MgCd3S3Se (Pm), neutral Cd vacancy (site 1 of 3), 32-atom cell
functional: DD-RSH-CAM
remark: doubtful
total magnetic moment per cell: 2 μ_B

monoclinic ZnMoO4, substitutional selenium on the zinc site, 1 in 4
functional: DFT-LDA
total magnetic moment per cell: 2 μ_B

Mn1 O2 Rb1 (P-1, no. 2), substitutional nitrogen on the oxygen site (site 4 of 6), 1 in 12
functional: DFT (r2SCAN)
remark: not the ground state
total magnetic moment per cell: 23 μ_B
maximum site-projected spin moment: 3.352 μ_B

Sc6InAlN8 (P-42m), neutral Sc vacancy (site 2 of 3), 32-atom cell
functional: PBE0-1/3
remark: doubtful
total magnetic moment per cell: 0.500 μ_B
maximum site-projected spin moment: 0.075 μ_B

Ag1 Bi1 Se3 Sr1 (P2_1/m, no. 11), substitutional tin on the bismuth site, 1 in 4
functional: AM05
remark: doubtful
total magnetic moment per cell: 0.004 μ_B
maximum site-projected spin moment: 0.001 μ_B

Rb2MnF5 (P4/mmm), Ge substituting for Mn, 1 in 4
functional: DFT (PBEsol)
remark: doubtful: the moment doesn't fit the electron count, so bands are partly filled on this k-mesh
total magnetic moment per cell: 4.447 μ_B
maximum site-projected spin moment: 3.828 μ_B

Ga2TaSbO8 (Cmmm), Ge substituting for Ga, 1 in 8
functional: DFT (PBEsol)
remark: doubtful
total magnetic moment per cell: 0.183 μ_B
maximum site-projected spin moment: 0.021 μ_B

Ag2 Cr3 S8 Ta1 (P2/m, no. 10), neutral hydrogen interstitial, 28-atom cell
functional: DFT (PBEsol)
remark: not the ground state
total magnetic moment per cell: 18.93 μ_B
maximum site-projected spin moment: 2.704 μ_B

Al3 In1 O8 Zn2 (R-3m, no. 166), substitutional cadmium on the indium site, 1 in 4
functional: DFT (PBEsol)
total magnetic moment per cell: 1 μ_B
maximum site-projected spin moment: 0.119 μ_B

ScAg3As2O7N (Cm), close pair
functional: DFT (r2SCAN)
total magnetic moment per cell: 2 μ_B
maximum site-projected spin moment: 0.834 μ_B

CaGa4O7 (C2/c), Pb substituting for Ga (site 2 of 2), 1 in 8
functional: DFT-LDA
remark: doubtful: the moment doesn't fit the electron count, so bands are partly filled on this k-mesh
total magnetic moment per cell: 0.847 μ_B
maximum site-projected spin moment: 0.160 μ_B

Ba1 Mo1 O4 (C2/c, no. 15), substitutional calcium on the molybdenum site, 1 in 4
functional: DFT (PBEsol)
total magnetic moment per cell: 3.999 μ_B
maximum site-projected spin moment: 0.731 μ_B

Li1 Se2 Tl1 Zn1 (P3m1, no. 156), substitutional antimony on the selenium site (next to 1 Li and 3 Zn), 1 in 12
functional: DFT-LDA
remark: doubtful
total magnetic moment per cell: 0.000 μ_B
maximum site-projected spin moment: 0.000 μ_B

K1 N2 Ta1 (I-42d, no. 122), substitutional carbon on the nitrogen site, 1 in 16
functional: BEEF-vdW
total magnetic moment per cell: 1 μ_B
maximum site-projected spin moment: 0.279 μ_B

Mg3 S4 Se2 Zn3 (Cm, no. 8), substitutional antimony on the selenium site (next to 2 Mg and 2 Zn), 1 in 6
functional: DFT (r2SCAN)
total magnetic moment per cell: 1 μ_B
maximum site-projected spin moment: 0.307 μ_B

Pt1 S6 Sn1 Zr1 (Cm, no. 8), neutral zirconium monovacancy, 36-atom cell
functional: DFT (r2SCAN)
total magnetic moment per cell: 0.000 μ_B
maximum site-projected spin moment: 0.524 μ_B